Computed values

Task: estimate the PBEsol result for NiTi (P21/m).
Answer: minimum nearest-neighbour distance for Ni 2.509 Å

Q: What does PBE give for NiLiO$_2$ (C2/m)?
A: The minimum nearest-neighbour distance for Ni is 1.908 Å.

Q: What does PBEsol give for CoNi (P2/m)?
A: The minimum nearest-neighbour distance for Ni is 2.437 Å.